Calculated properties

Q: What does HSE06 on r²SCAN geometries give for an In atom (bonded to 5 O; 3.97 Å from the defect) at an O vacancy (charge +2; the missing O was bonded to 3 In and 1 Ga; nearest metals In at 2.4 Å, Ga at 2.5 Å, In at 2.5 Å, In at 2.6 Å and Ga at 3.3 Å) in amorphous indium gallium oxide with an atomic In:Ga ratio of 2:1 (remark: such values missed their lab check, which had only other elements; a learned potential made the glass; includes a lasting rearrangement of the glass)?
A: The C_Q (e²qQ/h) of ¹¹⁵In is -296 MHz.

Task: estimate the r²SCAN+rVV10 result for an F atom (bonded to 2 Zn of the surface) of reacted NF3 (split into NO (with O from the slab, on O) and 3 × F (on Zn)) on hydroxyl-terminated wurtzite ZnO(0001) with bridging OH at a surface density of 5.6 nm⁻² (adsorption density 0.92 nm⁻²) (remark: the slab has an unscreened polarization field; other products may be lower).
Answer: shortest F–Zn bond length to the surface 2.11 Å, maximum F–Zn bond distance to the substrate 2.13 Å and height relative to the topmost heavy atom of the surface before adsorption 0.0 Å

Q: What does HSE06 give for a near-interface Ge vacancy, HfO₂/SiO₂ on (001) Si₀.₇₅Ge₀.₂₅ strained to the Si lattice (7.3 Å into the Si₀.₇₅Ge₀.₂₅ from interface 4, the lower (001) face of Si₀.₇₅Ge₀.₂₅ against SiO₂, site bonded to 1 Ge + 3 Si) (remark: one site in one model; one charge is only metastable; a nearby site is lower; a lower state of another sort isn't counted; the defect moves or rebonds away from this site; not converged with the cell's size; this method missed its lab check)?
A: The trap energy ET − EV for the +1/0 transition, with respect to the Si₀.₇₅Ge₀.₂₅ valence band is -0.04 eV, the depth of the (+1/0) level below the Si₀.₇₅Ge₀.₂₅ conduction band minimum is 0.95 eV, the (+1/0) charge transition level above the a-HfO₂ VBM is 3.44 eV, the E_CBM(a-HfO₂) − ε(+1/0) is 2.12 eV, the (+1/0) charge transition level above the a-SiO₂ VBM is 4.01 eV and the E_CBM(a-SiO₂) − ε(+1/0) is 3.47 eV.

Task: estimate the r²SCAN on HSE06 geometries result for the complex formed by a N atom occupying an O lattice site and a Li atom occupying a Mg lattice site (N_O–Li_Mg) in magnesia (charge +1, spin 1/2, about C1 symmetry, nucleus: O with 6 Mg at 2.09 to 2.16 Å, 2.77 Å from the atom with the most spin) (remark: this charge is never the stable one; the sign means little, as η is near 1).
Answer: ¹⁷O nuclear quadrupole coupling e²Qq/h -0.71 MHz

Q: What does LAK with a full core hole on r²SCAN geometries give for an O atom (neighbours Ga at 1.88 Å (which has 4 O), Zn at 1.93 Å (4 O), Zn at 2.08 Å (4 O), Zn at 2.11 Å (4 O); 2.5 Å from the defect) at an O vacancy (charge +2; the missing O was bonded to 1 In, 1 Ga and 2 Zn; nearest metals Zn at 2.1 Å, In at 2.2 Å, Zn at 2.3 Å, Ga at 2.6 Å and Ga at 3.6 Å) in amorphous InGaZnO4 (cooled at 3 K/ps) (1 eV broadening, energy scale calibrated to ZnO's measured peak) (remark: not checked against measurements; a learned potential made the glass; includes a lasting rearrangement of the glass)?
A: The oxygen K-edge photoabsorption cross section at peak 1 of 3 is 1.06 Mb, the X-ray absorption cross-section σ at the 2nd of 3 O K-edge peaks is 0.96 Mb and the O K-edge XANES intensity at the top of peak 3 of 3 (as a cross section) is 0.58 Mb.

Task: estimate the HSE06 result for a single oxygen vacancy near the interface between (100)-oriented orthorhombic HfO₂ and the amorphous Al₂O₃ beneath it (interface 1, 5.9 Å deep in orthorhombic HfO₂, Hf coordination 3) (remark: one site in one model).
Answer: net spin polarization N↑ − N↓ in charge state -1 1 μB, shortest Hf-Hf distance across the vacancy in charge state -1 3.18 Å and largest Hirshfeld atomic magnetic moment, on Hf, in charge state -1 0.24 μB

Task: estimate the rev-vdW-DF2 result for an ordered monolayer of the thiol C11H22S (R-SH → RS* + H*, R = undec-10-enyl, H* on a surface anion) on adsorbate-free rutile-type TiO₂(110) (surface density 2.61 molecules per nm², 1 in each cell) (remark: this kind of calculation missed its lab check; sensitive to the slab's thickness; protons moved, so the layer isn't quite the equation's product).
Answer: height of the monolayer's topmost atom above that of the uncoated surface, excluding hydrogen atoms 7.3 Å

Task: estimate the harmonic transition-state theory on optB88-vdW//rev-vdW-DF2 result for the bond-breaking step (CH₃)₃CNH₂* → (CH₃)₃CNH* + H* on fluorine-precovered molybdenum (110), 10.7 F nm⁻² (A = 1.12 nm²) (remark: the same calculation in rev-vdW-DF2 missed its lab check on clean surfaces' barriers; the layer has a lower arrangement that the search missed; the layer rearranges into a higher form than its reference, and a lower one may exist; any barrier to entering the layer is left out; may be too fast, as any rise to the separated fragments isn't counted).
Answer: log10 of the reactive sticking probability at 300 °C, assuming no blocking by the layer -0.1

Q: What does optB88-vdW on rev-vdW-DF2 geometries give for an ordered monolayer of the thiol C18H38S (R-SH → RS* + ½ H2, R = octadecyl) on pristine Ni(111) (surface density 4.81 molecules per nm², 1 in each cell) (remark: not checked against measurements; uncertain by about 0.2 μB)?
A: The m_spin(coated FM slab) − m_spin(uncoated FM slab) is -0.5 μB per molecule.

Q: What does PBEsol give for layered hexagonal (held flat) GaN with Li on 16.7% of the cation sites and Nb on 16.7% of the cation sites (stress-free, one quasi-random Ga32Li8Nb8N48 cell) (remark: not checked against measurements)?
A: The lattice parameter a is 3.380 Å and the c-axis lattice parameter is 4.590 Å.

Q: What does RPBE//rev-vdW-DF2 give for the reaction Hf(N(CH3)2)* + H* → Hf* + HN(CH3)2* on Hf/N-terminated HfN(100) (remark: this method puts whole depositions too far uphill)?
A: The ΔrE for separately adsorbed species is 1.31 eV.

Q: What does HSE06 give for V_O in a-In-Hf-O (In:Hf = 5:1) (averaged over 5 O sites, each coordinated by 3 In) (remark: a learned potential made the glass; probably too shallow; leaves out levels buried in the valence band; some of its traps are shallow in r2SCAN, and may ionise in a larger cell)?
A: The Ed − EC (filled KS defect level), q = 0 is -1.18 eV.

Q: What does rev-vdW-DF2 give for the reaction Al(N(CH3)2)I2* → AlI2* + N(CH3)2* on Al/Cu-terminated θ-CuAl2(101) (remark: this method puts whole depositions too far uphill)?
A: The ΔrE for separately adsorbed species is 0.40 eV.

Q: What does HSE06 give for the complex formed by a Si self-interstitial and substitutional As (Siᵢ–As_Si) in silicon (M_tot = 1 μ_B at q = 0, M_tot = 0 μ_B at q = -1) (remark: it has rearranged away from the named sites; one vibration describes it poorly; such values missed their lab check)?
A: The Huang–Rhys factor in charge state 0, starting from the geometry of charge state -1 is 15, the effective vibrational quantum ħΩ at charge 0 along the generalized coordinate Q between charge states 0 and -1 is 10 meV, the Huang–Rhys factor in charge state -1, starting from the geometry of charge state 0 is 11 and the effective vibrational quantum ħΩ at charge -1 along the generalized coordinate Q between charge states 0 and -1 is 9 meV.

Q: What does PBEsol give for the band of the symmetric Si-C stretch of CH3 bonded to Si (one mode per cell) at the reacting site before the step O-SiMe3* + TiCl4 → O-TiCl3* + SiMe3Cl (earlier: SiMe3(NMe2) binds at O-H and loses NMe2 as HNMe2) on α-Al₂O₃(0001) (hydroxylated, bridging OH: 15.3 nm⁻²) (simulation cell of 1.4 nm²)?
A: The average interatomic distance in the bonds that stretch is 1.887 Å.

Task: estimate the harmonic transition-state theory on RPBE//rev-vdW-DF2 result for the cleavage of CH₃CH₂OH* into CH₃CH₂O* and H* on the (0001) face of ruthenium predosed with 3.1 Me-amd per square nanometre (1.59 nm² cell, Me-amd: N,N'-dimethylacetamidinate) (remark: the reactant is unbound in this method, so this means little).
Answer: log10 kf(200 °C) in s⁻¹ 1.6, log10 kf(300 °C) in s⁻¹ 3.4 and log10 kf(400 °C) in s⁻¹ 4.7

Q: What does PBEsol on r²SCAN geometries give for vacancy-assisted vanadium migration in ruthenium aluminide in Pm3̄m (from substitutional V on the Ru sublattice plus an Ru vacancy, the most stable pair having V on an Al site) (remark: not checked against measurements; the host rearranges differently round the pair and the lone vacancy)?
A: The solute–vacancy binding energy (positive = attractive) is 0.57 eV.

Q: What does PBE0-D3(BJ)/SMD//B3LYP-D4 give for the aqueous cleavage of the Ge-Si bond of Ge(OH)2-Si on an edge of a ten-atom cage cut from silicon and capped with H, as on a (100) face, with Si elsewhere (a cluster model of SiGe) by water (alternative associative route rather than the lowest found, in neat water with 3 additional explicit waters) (remark: this method missed its lab check; ωB97M-V's barriers for Ge and SiGe are far above those from measured etch rates)?
A: The free energy of activation ΔG_act (25 °C, max. rise from reactants or any prior minimum) is 131.1 kJ mol⁻¹.

Task: estimate the PBE0-D3(BJ)/SMD//B3LYP-D4 with 12 explicit outer waters result for the aqueous [VOF(OH)(H₂O)₃]⁺/[VOF(OH)(H₂O)₃] redox couple (remark: the method's mean absolute error on like measurements is 0.19 V; a structure keeps a stray imaginary mode).
Answer: standard half-cell reduction potential versus SHE 0.99 V

Task: estimate the harmonic transition-state theory on r²SCAN+rVV10//rev-vdW-DF2 result for Zn(C₂H₅)Cl(a) → ZnCl(a) + C₂H₅(a) on the iridium (111) surface (remark: the same calculation in rev-vdW-DF2 missed its lab check on barriers; a bond is so stretched that an adsorbate may be little more than its pieces).
Answer: log10 kf(200 °C) in s⁻¹ 9.9, log10 kf(300 °C) in s⁻¹ 10.2 and log10 kf(400 °C) in s⁻¹ 10.3

Q: What does r²SCAN ΔSCF on r²SCAN+rVV10 geometries give for an O atom (in C2F3O2; bonded to C, and to In of the surface; one of 2 alike) of the adsorbed product of the step OH* + CF3COOH → O2CCF3* + H2O on hydroxylated bixbyite In₂O₃(111) substrate with 3.4 × 10¹⁴ bridging OH groups/cm² (adsorption density 0.56 nm⁻²) (remark: its lab check passed, but had no case like this; the product may have lower forms)?
A: The O 1s BE (vs. E_vac of the adsorbate-free surface, one-point calibration to experiment) is 536.71 eV, the EB(O 1s) − EB(substrate O 1s) is 2.84 eV, the initial-state O 1s chemical shift referenced to the substrate signal is 1.34 eV and the core-hole screening contribution to the O 1s BE shift relative to the substrate signal is 1.50 eV.

Q: What does ωB97M-V//ωB97X-D3(BJ) give for GaF₃ + CH₃SH → Ga(CH₃S)F₂ + HF (gas-phase protonolysis)?
A: The ΔH of reaction at 298 K is -16.6 kJ mol⁻¹, the Gibbs free energy of reaction at 100 °C and 1 bar is -13.6 kJ mol⁻¹, the Gibbs free energy of reaction at 200 °C and 1 bar is -12.2 kJ mol⁻¹, the Gibbs free energy of reaction at 300 °C and 1 bar is -10.9 kJ mol⁻¹ and the Gibbs free energy of reaction at 400 °C and 1 bar is -9.5 kJ mol⁻¹.

Q: What does rev-vdW-DF2 give for the (0001) face of titanium with one palladium atom incorporated substitutionally in its first atomic layer (remark: this method missed its lab check on pure metals; magnetic, but relaxed without spin)?
A: The ΔE_sub (Pd from Pd(s), Ti to Ti(s)) is -1.40 eV and the segregation energy ΔE_seg referenced to a like site 4.5 Å beneath the surface (negative values favour this site) is -0.40 eV.

Q: What does r²SCAN+rVV10 give for trisilylamine adsorbed on a free monolayer of WS2 (non-dissociative adsorption, θ = 0.72 nm⁻²) (remark: not checked against measurements)?
A: The adsorption energy, defined as E(adsorbate/surface) − E(surface) − E(free adsorbate) is -0.45 eV.